compound	symmetry	case	theory	remark	result
near-interface V_O, SiO₂ on Si-strained Si₀.₇₅Ge₀.₂₅(110)	-	2.4 Å into the amorphous SiO2 from interface 1, at a site bonded to 2 Si	HISS	one site in one model; shallow levels aren't counted	sole stable charge state within the Si₀.₇₅Ge₀.₂₅ band gap 0.00 e
amorphous indium zinc oxide with an atomic In:Zn ratio of 1:2	-	O atom (neighbours Zn at 1.98 Å (which has 4 O), Zn at 2.09 Å (4 O), In at 2.10 Å (4 O), Zn at 2.13 Å (3 O); 2.38 Å from the defect) at an O vacancy with one H 2.5 Å away (charge -1; as H on metal; the missing O was bonded to 1 In and 3 Zn; the metals nearest to the vacant site are In at 1.6 Å, Zn at 1.8 Å, Zn at 1.8 Å, Zn at 2.1 Å and In at 3.4 Å)	HSE06 on r²SCAN geometries	such values missed their lab check; a learned potential made the glass; it may ionize in a larger cell; metals trap two of the electrons, and in HSE06 such forms are almost never as stable as charge +1	¹⁷O quadrupolar coupling constant C_Q 2.14 MHz; ηQ 0.62
V_O near the interface of orthorhombic HfO₂ with its (100) face on amorphous SiO₂	-	1.8 Å into the orthorhombic HfO2 from interface 2, at a site bonded to 3 Hf	HSE06	one site in one model; this method missed its lab check	Fermi-contact term A_iso for Hf-177, atom of highest spin density, q = +1 173.3 MHz
bare α-MoO₃(010)	-	recoil ejection of O from the surface, kick along the outward normal to the O atom, which has 2 O-Mo bonds to the surface and lies 1.95 Å below the highest atom, 1.29 nm² cell at 0 K, one trajectory after a recoil of 10.34 eV	r²SCAN molecular dynamics	-	E⊥(O) at t = 61.06 fs 0.56 eV; E⊥(O) at t = 82.06 fs 0.42 eV; E⊥(O) at t = 105.27 fs 0.41 eV; E⊥(O) at t = 125.55 fs 0.43 eV; E⊥(O) at t = 149.55 fs 0.43 eV
amorphous gallium zinc oxide with an atomic Ga:Zn ratio of 1:2	-	Ga atom (neighbours O at 1.82, 1.89 and 1.90 Å; H at 1.56 Å; nearest metal Zn at 2.83 Å; 1.56 Å from the defect) at interstitial H (charge -1; as H on metal; nearest metals Ga at 1.6 Å, Ga at 2.4 Å, Zn at 3.0 Å, Zn at 3.2 Å and Zn at 3.3 Å)	HSE06 ΔSCF on r²SCAN geometries	not checked against measurements; a learned potential made the glass; usually not the lowest form at this charge; includes a lasting rearrangement of the glass; without the cell's charged background, about 0.2 eV higher per unit of positive charge	core-electron binding energy shift ΔCEBE of Ga 2p from the Ga mean in the defect-free film -0.25 eV
MoO₂I₂* → MoO₂I* + I* on Mo(110) precovered with 10.7 H/nm²	-	1.12 nm² cell	harmonic transition-state theory on optB88-vdW//rev-vdW-DF2	the same calculation in rev-vdW-DF2 missed its lab check on clean surfaces' barriers; may be too fast, as any rise to the separated fragments isn't counted	common logarithm of the reaction probability per surface collision from the gas phase at 300 °C, layer blocking not included 0.0
ZrO₂ in the polar orthorhombic Pca2_1 phase	-	clamped to the polar phase's (101) plane at -2% biaxial strain, in its own lowest orientation	r²SCAN+rVV10	-	average QTAIM atomic charge of Zr 2.69 e; average QTAIM atomic charge of O -1.34 e
near-interfacial O_i defect in the a-HfO₂/single-layer WS₂ heterostructure	-	0.1 Å into the monolayer WS2 from interface 1, bonded to 1 S at charge 0, bonded to 1 H + 1 Hf at charge -2	HISS	one site in one model; a metastable level in HSE06; the same calculation in HSE06 missed its lab check	energy separation from the monolayer WS₂ VBM up to the (0/-1) transition level 2.04 eV
amorphous HfO₂ on single-layer WSe₂	-	added Cl atom (bonded to 1 Hf at 2.38 Å; 1.2 Å into the amorphous HfO2 from the interface) at an O dangling bond (backed by one Hf) with Cl in place of the O (charge 0; 1.2 Å into the amorphous HfO2 from the interface) in a stack	HSE06 ΔSCF on HSE06+D3(BJ) geometries	atoms' shifts narrowly missed their lab check; one small model of the interface	Cl 2p3/2 core binding energy relative to EV of monolayer WSe₂, with one-line calibration to experiment 197.08 eV
Al₃Hf	I4/mmm	stoichiometric crystal, D022 structure	PBEsol + transition-state theory with r²SCAN vibrations	the same calculation in r2SCAN missed its lab check on diffusion in compounds; a lower path may exist	Arrhenius activation energy of the c-axis mass-transport diffusion coefficient of Al (not the tracer coefficient) at 300 °C 2.46 eV; log10 of the mass-transport (non-tracer) diffusion coefficient of Al along the c axis in cm²/s at 100 °C -34.5; log10 of the mass-transport (non-tracer) diffusion coefficient of Al along the c axis in cm²/s at 300 °C -22.9; log10 of the mass-transport (non-tracer) diffusion coefficient of Al along the c axis in cm²/s at 400 °C -19.7
Si	Fd-3m	interstitial Ga at the Lomer edge dislocation, Burgers vector 1/2⟨110⟩, line along ⟨110⟩, glide plane (001), core structure: 5/7 ring, one defect per 15.4 Å of line	HSE06 on r²SCAN geometries	not checked against measurements; the crystal between the cell's cores is strongly sheared	stable q (core site, EF − EV = Eg/2) 1 e; most stable charge state in the bulk with the Fermi level at mid-gap 1 e; Fermi level above the bulk VBM at which the defect at the core changes between charge states +1 and -1 0.71 eV
complex of RuHCl₃ with Al(CH₃)₂Cl formed when RuCl₄ and AlH(CH₃)₂ exchange ligands in the gas phase	-	singlet	ωB97X-D3(BJ)	a ground state's spin is unsure; spin-contaminated	entropy difference ΔS vs. free reactants (298 K, 1 bar) -168.9 J/(mol K)
amorphous In-Ga oxide (In:Ga = 3:1)	-	In atom (bonded to 6 O; 3.19 Å from the defect) at an O vacancy (charge +2; the missing O was bonded to 3 In; nearest metals In at 2.5 Å, In at 2.6 Å, In at 2.9 Å, Ga at 3.1 Å and In at 3.2 Å)	HSE06 on r²SCAN geometries	such values missed their lab check, which had only other elements; a learned potential made the glass; includes a lasting rearrangement of the glass	¹¹⁵In quadrupolar coupling constant C_Q 192 MHz
monoclinic HfO2	P21/c	Ti on Hf's site next to interstitial N, net spin 0 μB at charge +1 and 1 μB at charge 0, in a metastable form at charge +1	DD-r²SCAN	a lower electronic state was found; one charge is never the lowest (negative U); such values missed their lab check	E_rel (q = +1, from the q = 0 geometry) 1.30 eV; SHR in charge state +1, from the geometry of charge state 0 30; ħΩ (charge +1, +1/0 configuration coordinate) 38 meV; E_rel (q = 0, from the q = +1 geometry) 1.34 eV; SHR in charge state 0, from the geometry of charge state +1 33; ħΩ (charge 0, +1/0 configuration coordinate) 36 meV
a 5-atom Nb cluster on bare GaAs(110)	-	lowest form found, unreacted with the surface	rev-vdW-DF2	the same calculation in r2SCAN+rVV10 missed its lab check; an atom lies within the surface; rests on an intact structure that is metastable against reacting with the surface; the program warned about an electronic state	per-atom atomization energy of the supported cluster, to free atoms and the bare surface 6.05 eV
ZnO	-	Ru_Zn, net spin 0 μB at charge +2 and 1 μB at charge +1, in a metastable form at charge +1	r2SCAN	a lower electronic state was found; such energies were too low in their lab check	E_opt (vertical), electron photoionization to the conduction band from charge +1 1.21 eV; photon energy of vertical emission on hole capture at charge +1, if radiative 0.05 eV
[Ru(C₂HO₄)(H₂O)₅]+ in water	-	octahedral, singlet, ligand bound by 1 carboxyl O, protonated at carboxyl O; ligand, in any protonation state: oxalate	ωB97M-V/SMD//B3LYP-D4 with no outer waters	-	IAO partial charge of Ru 0.92 e; oxalate ligand IAO charge -0.69 e; average net charge per water ligand from IAO population analysis 0.16 e; IAO partial charge of the most positively charged hydrogen atom 0.435 e
amorphous Ga-Zn oxide (Ga:Zn = 1:5)	-	O atom (bonded to 2 Ga and 2 Zn; 2.59 Å from the defect) at an O vacancy holding one H (charge -1; as H on metal; the missing O was bonded to 1 Ga and 3 Zn; nearest metals Ga at 1.6 Å, Zn at 1.8 Å, Zn at 2.1 Å, Zn at 2.7 Å and Ga at 3.2 Å)	LAK on r²SCAN geometries	such values missed their lab check; a learned potential made the glass; metals trap two of the electrons, and in HSE06 such forms are almost never as stable as charge +1; the sign means little, as η is near 1	¹⁷O quadrupolar coupling constant C_Q 2.28 MHz
Cu	Fm-3m	free-standing 1.07 nm thick (100) film, 6 atomic layers, with 7.8 N atoms/nm² adsorbed in an ordered layer on the top face	r2SCAN	the adsorbed layer is unstable against desorbing as molecules	N height above the topmost atom of the film 0.23 Å; d_min(N_ads–Cu) 1.80 Å
HfZrO₄	Pc	Oᵢ-Oᵢ, polar orthorhombic phase, Hf and Zr in alternate (001) planes, charge +2, at a 3-fold site of O, C1 symmetry	r2SCAN	the structure may be metastable in r2SCAN	bond length O-O (the 3rd shortest at the defect, 96-site cell, one k-point) 1.476 Å; O-O bond length at the defect, 2nd shortest, in a 96-site cell sampled at a single k-point 1.464 Å; minimum O–O distance at the defect (96-site cell, 1 k-point) 1.458 Å; net μ_spin 0 Bohr magnetons
gas-phase protolysis Ti(N(CH3)2)4 + (CH3)3CNH2 → Ti((CH3)3CNH)(N(CH3)2)3 + HN(CH3)2	-	-	transition-state theory with Eckart tunneling on PW6B95-D3(BJ)//ωB97X-D3(BJ)	the same calculation in ωB97M-V missed its lab check on rates	log₁₀[k∞(100 °C)/(cm³ molec⁻¹ s⁻¹)] -23.9; log₁₀[k∞(200 °C)/(cm³ molec⁻¹ s⁻¹)] -22.3; log₁₀[k∞(300 °C)/(cm³ molec⁻¹ s⁻¹)] -21.2; log₁₀[k∞(400 °C)/(cm³ molec⁻¹ s⁻¹)] -20.4
boron outdiffusion at silicon-terminated tetragonal WSi₂(112)	-	1.2 B atoms/nm², from its most stable site up to 2.15 Å deep to that on the surface	rev-vdW-DF2 + harmonic transition-state theory	not checked against measurements	decimal logarithm of the rate constant k in reciprocal seconds at 200 °C 4.9; decimal logarithm of the rate constant k in reciprocal seconds at 300 °C 6.4; decimal logarithm of the rate constant k in reciprocal seconds at 400 °C 7.5
β-Si₃N₄(0001) with 6.0 OH and 6.0 NH per nm², after adsorbing 2.7 HCl per nm²	-	removal of one surface atom as NH3(g), 1.50 nm² cell	r²SCAN+rVV10	not checked against measurements; a rebuilt layer, which a real surface needn't reach; an upper bound; the starting surface has a lower form	removal energy at the easiest site found, with any ligands taken from the surface 1.24 eV
adsorbed CH₃I on θ-CuAl₂(101) with mixed Al/Cu termination	-	-	r²SCAN+rVV10//rev-vdW-DF2	the same calculation in rev-vdW-DF2 missed its lab check	surface binding energy of the adsorbate, Eb (negative if bound) -0.43 eV; energy of formation from CH₄(g), HI(g) and H₂(g) 0.30 eV
amorphous Ga-Zn oxide (Ga:Zn = 2:1)	-	O atom (bonded to 2 Ga and 1 Zn; to 2 Ga without the defect; 3.54 Å from the defect) at interstitial H (charge -1; as H on metal; nearest metals Ga at 1.6 Å, Zn at 2.1 Å, Ga at 2.3 Å, Ga at 2.9 Å and Ga at 3.1 Å)	r2SCAN	such values missed their lab check; a learned potential made the glass; usually not the lowest form at this charge; includes a lasting rearrangement of the glass	¹⁷O quadrupolar coupling constant C_Q 3.52 MHz; ηQ 0.63
cubic BAs	F4̄3m	Hᵢ-C_As, charge -1, C3v symmetry, local vibrational mode: the 7th highest of 7 found about its light atoms, 2-fold degenerate, in a phonon gap	r2SCAN	its lab check passed, but had no case like this; further local modes may be missing	Δω_harm (¹²C→¹³C at defect C) -5.1 cm^-1
Si–Si scission by NH₂O⁻(aq) at SiH(OH)-Si in a Si(100) cluster model (edge site, H-terminated Si10 cage)	-	3 further explicit waters, etchant at 1 mol/L, associative path	PBE0-D3(BJ)/SMD//B3LYP-D4	this method missed its lab check	overall free-energy barrier ΔG‡ (25 °C, largest climb from the reactants or any earlier minimum) 43.8 kJ/mol; lg(k/s⁻¹) per bond from Eyring theory at 25 °C and c(etchant) = 1 mol/L 5.1
amorphous gallium zinc oxide with an atomic Ga:Zn ratio of 1:1	-	O atom (bonded to 1 Ga and 2 Zn; to 1 Ga and 3 Zn without the defect; 2.85 Å from the defect) at an O vacancy holding one H (charge -1; as H on metal; the missing O was bonded to 1 Ga and 2 Zn; nearest metals Zn at 1.5 Å, Zn at 2.1 Å, Ga at 2.7 Å, Ga at 2.9 Å and Ga at 3.4 Å)	HSE06 on r²SCAN geometries	such values missed their lab check; a learned potential made the glass; metals trap two of the electrons	¹⁷O quadrupolar coupling constant C_Q 4.95 MHz
RuTi	Pm3̄m	vacancy-mediated Os diffusion, on Ru's site, paired with a vacancy of Ru	r2SCAN	not checked against measurements	impurity–vacancy binding energy (positive if attractive) 0.05 eV
Ni at the Rh/TiN coincidence phase boundary with (111) planes facing each other and N-terminated TiN	-	one solute atom per 1.00 nm², matched at 16:13 surface cells, rotated by 13.9°, TiN strained by -0.4% and -0.4%	PBEsol	not checked against measurements; an idealized interface, with no sites tried inside the TiN	minimum segregation energy over all sites, relative to a substitutional site in bulk Rh (negative if bound) -0.41 eV
Si₂CN₄	Aea2	Gd_C, with chemical potentials relative to the elements of -4.99 eV for Gd and 0 eV for C	r²SCAN with HSE06 band edges	the host itself is unstable; the chemical potentials are unsure; not converged with the cell's size; the guest's 4f shell is frozen; not checked against measurements	energy of formation for net charge +2 with the electron chemical potential at the VBM 2.16 eV; energy of formation for net charge +1 with the electron chemical potential at the VBM 3.82 eV; energy of formation for net charge 0 with the electron chemical potential at the VBM 5.60 eV; energy of formation for net charge -1 with the electron chemical potential at the VBM 8.37 eV
reaction Ni(CH2CHCH)* → Ni* + CH2CHCH* on Ni-terminated δ-Ni2Si(100) (axes b < a < c) precovered with 8.6 SiCl per nm²	-	1.05 nm² cell	rev-vdW-DF2	this method missed its lab check on clean surfaces' barriers; the layer rearranges into a lower form than its reference; the surface itself rearranges; the layer rearranges into a higher form than its reference, and a lower one may exist; the layer has a lower arrangement that the search missed; the barrier may be far too high, as the path may not begin at the reactant's lowest pose; the saddle has no imaginary mode on a rigid slab	reverse Ea relative to isolated adsorbed products 0.70 eV